DFT results

PBEsol run on α-Ta, neutral lattice vacancy, 32-atom cell, from the pure elements finished: defect formation energy = 3.05 eV; vs measured: Ta (bcc, Im-3m): vacancy formation energy = 3.1 eV (quenched resistivity)
PET-OMAD-S (machine-learned potential) run on TaMo₃N₄ (space group P-3m1, trigonal) finished: lowest optical phonon at the zone centre (negative if imaginary) = 105.5 cm⁻¹
PBEsol run on TiSi (space group Cmmm), Sb substituting for Si, 1 in 16 finished: substitution energy = 1.14 eV
LDA (VWN) run on BaZnPF (space group P4/nmm, tetragonal), (100)-oriented surface, 8.3 Å film (remark: doubtful: it includes the strain energy of another functional's geometry) finished: surface energy = 0.72 J/m2
HSE06 run on VNbO4 (space group I41md), (110) surface, 7.0 Å film finished: net moment = 0.33 μB/atom
MACE-MPA-0 (machine-learned potential) run on AlN (space group F-43m, cubic), Mg incorporated on the Al sublattice, 1 in 16 finished: substitution energy = 1.88 eV
PBEsol run on zinc-blende SiGe (space group F-43m), (110) surface, 11.7 Å film, hydrogen-capped finished: ionization energy = 4.44 eV
PBEsol run on wurtzite InAs (space group P6₃mc, hexagonal), (10-10)-oriented surface, 14.9 Å film finished: surface energy = 0.47 J/m2; vs measured: InAs (F-43m): surface energy = 0.43 J/m² (single crystal, (110) face, indentation)
PBE run on WMoTe₄ (space group Pmn2₁, orthorhombic) finished: density of states within about 0.4 eV of the Fermi level = 0.327 states/eV per atom
MACE-MPA-0 (machine-learned potential) run on rocksalt SnSe (space group Fm-3m, cubic), neutral interstitial O, 32-atom cell, from the pure elements finished: defect formation energy = -1.23 eV
PBEsol run on C54 TiGe2 (space group Fddd) finished: density of states within about 0.2 eV of the Fermi level = 0.360 states/eV per atom
PBEsol0 run on CdZnO₂ (space group P3m1, trigonal) finished: computed band gap = 2.08 eV